DFT results

## NaYP2S6 (space group No. 2), neutral sulfur-site vacancy (site 2 of 6), 40-atom supercell, referenced to the pure elements
HSE06 results
ΔE_f: 1.09 eV